When the gas-phase dissociative electron attachment e⁻ + ScEt2(NH2) → ScEt2 + NH2⁻ is calculated with ωB97M-V//ωB97X-D3(BJ) (remark: not checked against measurements), the thermochemical reaction threshold ΔE(0 K) is 3.79 eV.

When He trapped at a vacancy of Ir in IrSi (Pnma) (He next to 6 Si and 4 Ir) is calculated with r2SCAN (remark: rough, from a coarse k-mesh), the V<sub>rel</sub> is -0.5 Å^3.

When O_i close to the Ge(001)–HfO<sub>2</sub> boundary (1.1 Å into the Ge from interface 1, the upper (001) face of Ge against HfO2, bonded to 2 Ge at charge +2, bonded to 1 Ge + 1 Hf at charge -2) is calculated with HSE06 (remark: one site in one model; a metastable level; includes a wider rearrangement of the stack; not converged with the cell's size; this method missed its lab check), the E(+1/0) − E<sub>V</sub>, with E<sub>V</sub> of Ge is 0.01 eV, the (+1/0) charge transition level below the CBM of Ge is 0.66 eV, the defect level (+1/0) above E<sub>V</sub> of a-HfO<sub>2</sub> is 1.88 eV and the E<sub>C</sub> − E<sub>t</sub> (+1/0, a-HfO<sub>2</sub>) is 3.67 eV.

We ran HSE06 on C on Si's site next to Mg on Si's site in 4H-SiC (P63mc) (on the hexagonal site of Si and the quasi-cubic site of Si, net spin 2 μB at charge 0 and 1 μB at charge -1, in a metastable form at charge -1) (remark: the spin is unsure; from an extrapolated curve; such barriers missed their lab check, and real ones can be far lower) and found that its classical thermal barrier for electron capture from the 1D configuration-coordinate model, starting charge state 0 is 2.16 eV and its classical hole-capture energy barrier from the crossing of the configuration-coordinate curves, initial charge -1 is 0.25 eV.